Simulation summary

SnMgTe2 [P3m1]; SevenNet-l3i5 (machine-learned potential); second-order elastic constant C44 9.78 GPa; polycrystalline Poisson's ratio ν (Hill average) 0.350; isotropic aggregate V_P 3.075 km/s; S-wave velocity of the polycrystalline material 1.476 km/s; elastic-constant Debye temperature T_D 150.2 K
GeAsSe [Pnna], +1.5% uniaxial strain along [010]; RS-DDH; calculated smallest valence-to-conduction band gap at the same k-point 2.223 eV
Ga2Se2Te [I41md], -3% uniaxial strain along [001]; r²SCAN (remark: without LO-TO splitting); highest Γ-point phonon frequency 287 cm⁻¹
SnCu2O2 [C2/c]; SG4; mean atomic volume 13.3 Å3/atom